Simulation summary

1. Y6RuIn2 (space group P31m): DFT-r2SCAN DOS within ~0.4 eV of E$_{F}$ 1.106 states/eV per atom
2. Sr2Ag3In4Sn (space group P-4m2), neutral Sn-on-In antisite (site 1 of 3), 30-atom cell: DFT-HSE06 DOS within ~0.4 eV of E$_{F}$ 0.332 states/eV per atom
3. Hf$_{2}$CuGa (space group Fm$\bar{3}$m), point defect Co$_{\mathrm{Cu}}$, 25% Co doping: DFT-PBEsol (remark: doubtful: the cells may differ in a second way, such as a distortion that only some of them made, so their differences needn't come from the stated change) DOS within ~0.4 eV of E$_{F}$ 0.642 states/eV per atom
4. orthorhombic CaVO$_{3}$ (space group Pnma), point defect Cl$_{\mathrm{O}}$ (5-fold site), 8.33% Cl doping: DFT-r2SCAN DOS within ~0.4 eV of E$_{F}$ 0.202 states/eV per atom, spin polarization P close to the Fermi level 97.68 %, net spin magnetization integrated over the cell 5 μ_B
5. Hf3Te2 (space group I4/mmm), Mo substituting for Hf (13-fold site), 1 in 15: MS-B86bl DOS within ~0.4 eV of E$_{F}$ 0.524 states/eV per atom
6. Au$_{3}$Ag$_{2}$Bi$_{3}$ (space group P6$_{3}$/mcm), neutral point defect Au$_{\mathrm{Ag}}$, 32-atom supercell: DFT-HSE06 DOS within ~0.4 eV of E$_{F}$ 0.337 states/eV per atom
7. CaCu$_{2}$Sb$_{2}$O$_{4}$Se$_{2}$ (space group P$\bar{1}$), point defect P$_{\mathrm{Se}}$, 1 out of 8: DFT-r2SCAN DOS within ~0.4 eV of E$_{F}$ 0.322 states/eV per atom
8. Nb$_{4}$Rh (space group R$\bar{3}$m), neutral point defect Vac$_{\mathrm{Nb}}$ (next to 5 Nb and 3 Rh), 35-atom supercell: N12 DOS within ~0.4 eV of E$_{F}$ 0.976 states/eV per atom
9. AgMnTiS$_{4}$ (space group Imma), point defect Cu$_{\mathrm{Ag}}$, 1 out of 4: DFT-HSE06 DOS within ~0.4 eV of E$_{F}$ 0.197 states/eV per atom, net spin magnetization integrated over the cell 0.008 μ_B, maximum atom-resolved spin moment 3.818 μ_B
10. Hf$_{3}$TiSe$_{6}$Te$_{2}$ (space group P2/m): optB88-vdW DOS within ~0.4 eV of E$_{F}$ 0.312 states/eV per atom
11. Sc$_{2}$Rh$_{5}$B$_{2}$Si (space group P4/mbm), point defect Ga$_{\mathrm{B}}$, 1 out of 8: r²SCAN+SOC DOS within ~0.4 eV of E$_{F}$ 0.263 states/eV per atom
12. SrMgHfPt$_{2}$ (space group I$\bar{4}$m2), point defect Co$_{\mathrm{Pt}}$, 1 out of 10: DFT-r2SCAN DOS within ~0.4 eV of E$_{F}$ 0.600 states/eV per atom
13. Heusler VNi$_{2}$Al, point defect Hg$_{\mathrm{Al}}$, 1 out of 8: DFT-PBEsol DOS within ~0.4 eV of E$_{F}$ 1.027 states/eV per atom
14. Ba$_{2}$AuIn$_{4}$Ge$_{3}$ (space group C222): HSE03 DOS within ~0.4 eV of E$_{F}$ 0.346 states/eV per atom
15. Sc$_{3}$GaO (space group Cmcm): DFT-PBEsol DOS within ~0.4 eV of E$_{F}$ 0.687 states/eV per atom, G$_{VRH}$ 74.76 GPa, VRH Young's modulus 182.2 GPa, highest phonon frequency at q = 0 for the cell used in the calculation 412.0 cm-1, Poisson's ratio (Voigt–Reuss–Hill average) 0.219, longitudinal sound velocity v$_{l}$ (polycrystalline) 6.777 km s⁻¹
16. Co2NiAl3 (space group P3m1): BEEF-vdW DOS within ~0.4 eV of E$_{F}$ 0.683 states/eV per atom, spin polarization P close to the Fermi level -40.87 %, maximum atom-resolved spin moment 1.363 μ_B
17. PdAu$_{3}$ (space group Pmm2), neutral point defect O$_{\mathrm{i}}$, 32-atom supercell: DFT-HSE06 DOS within ~0.4 eV of E$_{F}$ 0.271 states/eV per atom
18. Pd$_{4}$Au$_{3}$Al (space group I4/mmm): r²SCAN+SOC DOS within ~0.4 eV of E$_{F}$ 0.300 states/eV per atom
19. Pd$_{9}$Sn$_{2}$Pb (space group P$\bar{3}$m1): SCAN+rVV10 DOS within ~0.4 eV of E$_{F}$ 0.448 states/eV per atom, Pd$_{3}$Sn–Pd$_{3}$Pb mixing energy (Pm$\bar{3}$m endmembers as reference) 2.147 meV per atom
20. SrScPd$_{2}$Al (space group I$\bar{4}$m2), point defect Ga$_{\mathrm{Al}}$, 1 out of 5: r²SCAN+SOC DOS within ~0.4 eV of E$_{F}$ 0.676 states/eV per atom
21. LaNiO2 (space group P4/mmm), Mg substituting for Ni, 1 in 8: DFT-PBEsol DOS within ~0.4 eV of E$_{F}$ 0.191 states/eV per atom, spin polarization P close to the Fermi level -2.24 %, net spin magnetization integrated over the cell 1.206 μ_B, maximum atom-resolved spin moment 0.704 μ_B
22. La$_{5}$Rh$_{2}$Ge (space group Fmmm): DFT-PBEsol DOS within ~0.4 eV of E$_{F}$ 0.907 states/eV per atom
23. ordered Hf$_{0.5}$Ti$_{0.5}$Al$_{2}$ (space group F$\bar{4}$3m), neutral point defect Vac$_{\mathrm{Ti}}$, 48-atom supercell: AM05 DOS within ~0.4 eV of E$_{F}$ 0.432 states/eV per atom
24. NiAl (space group P$\bar{3}$m1): DFT-r2SCAN (remark: doubtful: a missing or small moment may come from starting with too little spin, or none) DOS within ~0.4 eV of E$_{F}$ 1.049 states/eV per atom
25. Zr$_{3}$SnTe$_{8}$ (space group P6$_{3}$mc), neutral point defect Te$_{\mathrm{i}}$, 24-atom supercell: MGGAC DOS within ~0.4 eV of E$_{F}$ 0.214 states/eV per atom
26. SrRh$_{4}$Si$_{3}$ (space group P4/mmm), neutral point defect Vac$_{\mathrm{Rh}}$, 32-atom supercell: DFT-HSE06 DOS within ~0.4 eV of E$_{F}$ 0.309 states/eV per atom
27. BaCuO$_{2}$ (space group P4/mmm): BEEF-vdW DOS within ~0.4 eV of E$_{F}$ 0.295 states/eV per atom
28. BaLaCo2O5 (space group P4/mmm): DFT-PBEsol DOS within ~0.4 eV of E$_{F}$ 0.764 states/eV per atom, spin polarization P close to the Fermi level -52.21 %, maximum atom-resolved spin moment 1.472 μ_B
29. Nb$_{2}$AlC MAX phase (space group P6$_{3}$/mmc), point defect Ca$_{\mathrm{Nb}}$, 1 out of 16: DFT-PBEsol DOS within ~0.4 eV of E$_{F}$ 0.362 states/eV per atom
30. TiPt$_{4}$Se$_{5}$Te$_{5}$ (space group P3m1), point defect P$_{\mathrm{Te}}$ (site 2 of 5), 6.67% P doping: r²SCAN+D3(BJ) DOS within ~0.4 eV of E$_{F}$ 0.359 states/eV per atom, spin polarization P close to the Fermi level 14.52 %, maximum atom-resolved spin moment 0.207 μ_B
31. La2RuNi3 (space group R-3m), Y substituting for La, 1 in 8: DFT-PBEsol DOS within ~0.4 eV of E$_{F}$ 0.821 states/eV per atom
32. Rh2PtSn (space group P4/mmm), neutral Sn vacancy, 32-atom cell: DFT-r2SCAN DOS within ~0.4 eV of E$_{F}$ 0.857 states/eV per atom